Simulation summary

adsorbate-free wurtzite-type ZnO(10-10), surface Zn atom (bonded to 3 O, and to C of the adsorbate; level with the adsorbate-free surface's top heavy atom) beside the adsorbed product of the step AlMe3 → AlMe2* + Me*, adsorption density 0.75 nm⁻² / HSE06 ΔSCF on r²SCAN+rVV10 geometries (remark: its lab check passed, but had no case like this; its calibration, in a metal, may not carry over; the product may have lower forms) / EB(Zn 2p3/2) (adsorbate-free surface E_vac = 0, calibrated to one experimental line) 1027.02 eV